Computed values

Crystal & Space group & Case & Functional & Remark & Result \\
\hline
ordered Ag3In0.5Al0.5(11-20) slab & R-3 & slab thickness = 11.5 Å & HSE & - & calculated band gap 0.00 eV \\
V3Mn2Al2 & R-3m & neutral V vacancy (4-fold site), 28-atom cell, from the pure elements & BLYP & doubtful: it includes the strain energy of another functional's geometry & formation energy 1.33 eV \\
Ag9Cu & P4/m & - & EAM (force field) & - & elastic constant C44 46.31 GPa; Poisson's ratio (Hill average) 0.373; longitudinal speed of sound in a polycrystal 3.756 km/s; transverse speed of sound in a polycrystal 1.690 km/s; elastic Debye temperature 222.5 K \\
Cu2Al5 & R-3m & - & rev-vdW-DF2 & - & density of states within about 0.4 eV of the Fermi level 0.344 states/eV per atom \\
ordered In0.25Ga0.5Al0.25P(11-20) slab & P3m1 & slab thickness = 3.9 Å & r²SCAN & - & ionization energy 5.99 eV \\
Hf2IrAl3 & P63/mmc & neutral Al_Ir, supercell size: 36 atoms & r²SCAN & - & mean outward shift of the defect site's first shell of neighbours 0.074 Å; largest shift of a host atom 0.076 Å \\
ZnTe & F-43m & P substituting for Zn, 1 in 16 & r²SCAN & - & lattice constant a 6.138 Å; change in volume per atom 1.218 % \\
Ge7C & Pm & - & HSE & - & density of states within about 0.4 eV of the Fermi level 0.058 states/eV per atom \\
CsRbTlSb(1 0 0) slab & Imm2 & slab thickness = 4.6 Å & MS-B86bl & - & electron affinity 0.90 eV \\
Ru3Al2B2 & Cmmm & Si_Al, 1-in-10 replacement & MS-B86bl & doubtful: it includes the strain energy of another functional's geometry & substitution energy 0.55 eV \\
K3Na3BiSb & Cm & - & r²SCAN & doubtful: it includes the strain energy of another functional's geometry & formation energy -0.54 eV per atom \\
AgInSe2 (silver indium selenide) & P3m1 & - & PET-OMat-S (machine-learned potential) & - & lowest optical phonon at the zone centre (negative if imaginary) 32.44 cm⁻¹ \\
CuGePSe & R3m & (11-20) surface, 9.6 Å film & LDA & - & electron affinity 4.91 eV \\
Sr5Mg4Zn & P4/mmm & Al substituting for Zn, 1 in 4 & optPBE-vdW & - & density of states within about 0.4 eV of the Fermi level 0.854 states/eV per atom \\
Pd5PtAl2 & I4/mmm & - & GGA-PBEsol & doubtful: the cell and its end members may not have kept one structure & energy of mixing from Pt3Al and Pd3Al in the Pm-3m structure -3.825 meV/atom \\
RbBS2(10-11) slab & R-3c & slab thickness = 11.2 Å & GGA-PBEsol & - & ionization energy 5.04 eV \\
HfTi6SiC4 & P-6m2 & neutral C vacancy (site 2 of 2), 48-atom cell, from the pure elements & GGA-PBEsol & - & formation energy 2.11 eV \\
HfRuCoAl & Imm2 & - & r2SCAN+rVV10 & - & volume 14.2 Å³ per atom \\
Ti2MoAu & Fm-3m & neutral Au vacancy, 32-atom cell, from the pure elements & r2SCAN+SOC & doubtful: it includes the strain energy of another functional's geometry & formation energy 2.74 eV \\
Ti2Sn & Cmcm & In_Sn, 1-in-12 replacement & GGA-PBEsol & - & substitution energy 0.64 eV \\
ZnHfN2 & I-42d & neutral N vacancy, 32-atom cell, from the pure elements & HSE & doubtful: it includes the strain energy of another functional's geometry & formation energy 3.69 eV \\
Ga3AlP2Sb2 & Pm & neutral P-on-Sb antisite (next to 4 Ga), 32-atom cell & optB88-vdW & - & calculated gap between filled and empty levels 0.034 eV \\
ordered Mg0.5Cd0.25Zn0.25O & Pm & Ga_Cd (site 1 of 2), 1-in-4 replacement & r²SCAN & - & lattice constant a 5.745 Å; lattice constant b 3.328 Å; lattice constant c 10.60 Å; mean distance from the doped site to its 4 nearest neighbours 1.881 Å; change in volume per atom -1.566 % \\
Zr8C4O3 & C2/m & neutral V_O (site 1 of 2), supercell size: 30 atoms & HSE & - & density of states within about 0.4 eV of the Fermi level 0.272 states/eV per atom \\